Calculated properties

1. ruthenium disulfide (100) (Pa$\bar{3}$) grown on zinc gallate (100) (Fd$\bar{3}$m): r2SCAN+rVV10 with HSE06 band edges E$_v$(RuS$_2$) - E$_v$(ZnGa$_2$O$_4$) 1.84 eV, E$_c$(RuS$_2$) - E$_c$(ZnGa$_2$O$_4$) -0.826 eV
2. NiSi$_3$P$_4$(102) (I$\bar{4}$2m) grown on silica(10$\bar{1}$0) (P3$_2$21): r2SCAN+rVV10 with HSE06 band edges E$_v$(NiSi$_3$P$_4$) - E$_v$(SiO$_2$) 4.59 eV, E$_c$(NiSi$_3$P$_4$) - E$_c$(SiO$_2$) -2.37 eV
3. F-43m ZnSe(100) on P4/nmm Ba2OTe(001): r2SCAN+rVV10 with HSE06 band edges E$_v$(ZnSe) - E$_v$(Ba$_2$OTe) 0.375 eV, E$_c$(ZnSe) - E$_c$(Ba$_2$OTe) 0.301 eV
4. potassium peroxide (110) (Cmce) grown on silicon(100) (Fd$\bar{3}$m), fit 2: r2SCAN+rVV10 with HSE06 band edges E$_v$(KO) - E$_v$(Si) -1.91 eV, E$_c$(KO) - E$_c$(Si) 1.21 eV
5. alumina(100) (C2/m) grown on AlInN$_2$(100) (Pmc2$_1$) [wurtzite (11-20)]: r2SCAN+rVV10 with HSE06 band edges E$_v$(Al$_2$O$_3$) - E$_v$(AlInN$_2$) -2.17 eV, E$_c$(Al$_2$O$_3$) - E$_c$(AlInN$_2$) 1.95 eV
6. thulium oxysulfide (0001) (P$\bar{3}$m1) grown on silicon(111) (Fd$\bar{3}$m): r2SCAN+rVV10 with HSE06 band edges (remark: 4f levels left out) E$_v$(Tm$_2$O$_2$S) - E$_v$(Si) -2.78 eV, E$_c$(Tm$_2$O$_2$S) - E$_c$(Si) 0.231 eV
7. CdZnTe$_2$(100) (P$\bar{4}$m2) [zincblende (110)] grown on indium antimonide (110) (F$\bar{4}$3m): r2SCAN+rVV10 with HSE06 band edges E$_v$(CdZnTe$_2$) - E$_v$(InSb) -0.681 eV, E$_c$(CdZnTe$_2$) - E$_c$(InSb) 0.759 eV
8. bismuth telluride (0001) (R$\bar{3}$m) grown on boron nitride (0001) (P6$_3$/mmc): r2SCAN+rVV10 with HSE06 band edges E$_v$(Bi$_2$Te$_3$) - E$_v$(BN) 1.48 eV, E$_c$(Bi$_2$Te$_3$) - E$_c$(BN) -3.77 eV
9. mercuric fluoride (100) (Fm$\bar{3}$m) grown on Cu$_2$ZnGeTe$_4$(001) (I$\bar{4}$): r2SCAN+rVV10 with HSE06 band edges E$_v$(HgF$_2$) - E$_v$(Cu$_2$ZnGeTe$_4$) -2.26 eV, E$_c$(HgF$_2$) - E$_c$(Cu$_2$ZnGeTe$_4$) -0.169 eV
10. SrCaSi(100) (Pnma) grown on silica(101) (I$\bar{4}$2d): r2SCAN+rVV10 with HSE06 band edges E$_v$(SrCaSi) - E$_v$(SiO$_2$) 5.60 eV, E$_c$(SrCaSi) - E$_c$(SiO$_2$) -1.38 eV
11. BeO$_2$H$_2$(001) (P2$_1$2$_1$2$_1$) grown on lead selenide (110) (Fm$\bar{3}$m), fit 3: r2SCAN+rVV10 with HSE06 band edges E$_v$(BeO$_2$H$_2$) - E$_v$(PbSe) -4.03 eV, E$_c$(BeO$_2$H$_2$) - E$_c$(PbSe) 3.26 eV
12. Pm-3m Ca3BiN(110) on I-43d Bi4Si3O12(110): r2SCAN+rVV10 with HSE06 band edges E$_v$(Ca$_3$BiN) - E$_v$(Bi$_4$Si$_3$O$_{12}$) 3.53 eV, E$_c$(Ca$_3$BiN) - E$_c$(Bi$_4$Si$_3$O$_{12}$) -0.597 eV
13. tin dioxide (101) (P4$_2$/mnm) grown on disilicon dinitride oxide (010) (Cmc2$_1$), fit 4: r2SCAN+rVV10 with HSE06 band edges E$_v$(SnO$_2$) - E$_v$(Si$_2$N$_2$O) -1.02 eV, E$_c$(SnO$_2$) - E$_c$(Si$_2$N$_2$O) -4.82 eV
14. gadolinium aluminate (001) (Pnma) grown on calcium cyanamide (01$\bar{1}$2) (R$\bar{3}$m): r2SCAN+rVV10 with HSE06 band edges (remark: 4f levels left out) E$_v$(GdAlO$_3$) - E$_v$(CaCN$_2$) -1.05 eV, E$_c$(GdAlO$_3$) - E$_c$(CaCN$_2$) 0.928 eV
15. dicesium trisulfide (110) (Cmc2$_1$) grown on cadmium sulfide (10$\bar{1}$0) (P6$_3$mc): r2SCAN+rVV10 with HSE06 band edges E$_v$(Cs$_2$S$_3$) - E$_v$(CdS) 0.933 eV, E$_c$(Cs$_2$S$_3$) - E$_c$(CdS) 1.16 eV
16. InSiTe$_3$(0001) (P$\bar{3}$1m) grown on SrIn$_2$P$_2$(0001) (P6$_3$/mmc): r2SCAN+rVV10 with HSE06 band edges E$_v$(InSiTe$_3$) - E$_v$(SrIn$_2$P$_2$) -0.518 eV, E$_c$(InSiTe$_3$) - E$_c$(SrIn$_2$P$_2$) -0.647 eV
17. barium orthovanadate (0001) (R$\bar{3}$m) grown on molybdenum diselenide (0001) (P6$_3$/mmc): r2SCAN+rVV10 with HSE06 band edges E$_v$(Ba$_3$V$_2$O$_8$) - E$_v$(MoSe$_2$) -0.561 eV, E$_c$(Ba$_3$V$_2$O$_8$) - E$_c$(MoSe$_2$) 3.38 eV
18. R3m GeTe(11-20) on P21/c Ba2TiO4(10-1): r2SCAN+rVV10 with HSE06 band edges E$_v$(GeTe) - E$_v$(Ba$_2$TiO$_4$) 3.39 eV, E$_c$(GeTe) - E$_c$(Ba$_2$TiO$_4$) -1.67 eV
19. F-43m GaSb(100) on I-42m Cu2CdSiTe4(001): r2SCAN+rVV10 with HSE06 band edges E$_v$(GaSb) - E$_v$(Cu$_2$CdSiTe$_4$) 1.14 eV, E$_c$(GaSb) - E$_c$(Cu$_2$CdSiTe$_4$) 0.618 eV
20. CuBS$_2$(101) (I$\bar{4}$2d) grown on hafnium oxide (001) (P4$_2$/nmc): r2SCAN+rVV10 with HSE06 band edges E$_v$(CuBS$_2$) - E$_v$(HfO$_2$) 3.38 eV, E$_c$(CuBS$_2$) - E$_c$(HfO$_2$) -0.184 eV
21. Fm-3m BaF2(110) on I-42m Cu2CdGeTe4(110): r2SCAN+rVV10 with HSE06 band edges E$_v$(BaF$_2$) - E$_v$(Cu$_2$CdGeTe$_4$) -4.45 eV, E$_c$(BaF$_2$) - E$_c$(Cu$_2$CdGeTe$_4$) 3.86 eV
22. Bi$_2$TeO$_5$(100) (Aem2) grown on Ga$_2$AsP(112) (P$\bar{4}$m2) [zincblende (110)], fit 2: r2SCAN+rVV10 with HSE06 band edges E$_v$(Bi$_2$TeO$_5$) - E$_v$(Ga$_2$AsP) -1.90 eV, E$_c$(Bi$_2$TeO$_5$) - E$_c$(Ga$_2$AsP) -0.569 eV
23. strontium chloride (110) (Fm$\bar{3}$m) grown on barium stannate (110) (Pm$\bar{3}$m), fit 2: r2SCAN+rVV10 with HSE06 band edges E$_v$(SrCl$_2$) - E$_v$(BaSnO$_3$) -0.564 eV, E$_c$(SrCl$_2$) - E$_c$(BaSnO$_3$) 3.50 eV
24. R-3 ZnTiO3(0001) on P-3m1 Ge2Sb2Te5(0001): r2SCAN+rVV10 with HSE06 band edges E$_v$(ZnTiO$_3$) - E$_v$(Ge$_2$Sb$_2$Te$_5$) -1.60 eV, E$_c$(ZnTiO$_3$) - E$_c$(Ge$_2$Sb$_2$Te$_5$) 2.83 eV
25. R-3m Ba3As2O8(01-12) on P42/mnm SnO2(100): r2SCAN+rVV10 with HSE06 band edges E$_v$(Ba$_3$As$_2$O$_8$) - E$_v$(SnO$_2$) 0.0860 eV, E$_c$(Ba$_3$As$_2$O$_8$) - E$_c$(SnO$_2$) 3.50 eV
26. gallium arsenide (110) (F$\bar{4}$3m) grown on strontium sulfide (100) (Fm$\bar{3}$m): r2SCAN+rVV10 with HSE06 band edges E$_v$(GaAs) - E$_v$(SrS) 1.24 eV, E$_c$(GaAs) - E$_c$(SrS) -0.869 eV
27. aluminum fluoride (01$\bar{1}$2) (R$\bar{3}$c) grown on indium tantalate (010) (P2/c): r2SCAN+rVV10 with HSE06 band edges E$_v$(AlF$_3$) - E$_v$(InTaO$_4$) -2.81 eV, E$_c$(AlF$_3$) - E$_c$(InTaO$_4$) 2.57 eV
28. CaMg$_2$Sb$_2$(0001) (P$\bar{3}$m1) grown on SiC$_2$N$_4$(111) (Pn$\bar{3}$m): r2SCAN+rVV10 with HSE06 band edges E$_v$(CaMg$_2$Sb$_2$) - E$_v$(SiC$_2$N$_4$) 3.24 eV, E$_c$(CaMg$_2$Sb$_2$) - E$_c$(SiC$_2$N$_4$) -1.15 eV
29. lead titanate (100) (P4mm) grown on sodium oxide (110) (Fm$\bar{3}$m): r2SCAN+rVV10 with HSE06 band edges E$_v$(PbTiO$_3$) - E$_v$(Na$_2$O) 0.891 eV, E$_c$(PbTiO$_3$) - E$_c$(Na$_2$O) 0.156 eV
30. Fd-3m CoCr2O4(111) on P63/mmc MoTe2(0001): r2SCAN+rVV10 with HSE06 band edges E$_v$(CoCr$_2$O$_4$) - E$_v$(MoTe$_2$) -1.16 eV, E$_c$(CoCr$_2$O$_4$) - E$_c$(MoTe$_2$) 1.48 eV
31. zinc aluminate (111) (Fd$\bar{3}$m) grown on tantalum(V) nitride (110) (Cmcm): r2SCAN+rVV10 with HSE06 band edges E$_v$(ZnAl$_2$O$_4$) - E$_v$(Ta$_3$N$_5$) -1.42 eV, E$_c$(ZnAl$_2$O$_4$) - E$_c$(Ta$_3$N$_5$) 2.38 eV
32. magnesium selenide (100) (Fm$\bar{3}$m) grown on silicon nitride (10$\bar{1}$0) (P6$_3$/m): r2SCAN+rVV10 with HSE06 band edges E$_v$(MgSe) - E$_v$(Si$_3$N$_4$) 0.785 eV, E$_c$(MgSe) - E$_c$(Si$_3$N$_4$) -2.47 eV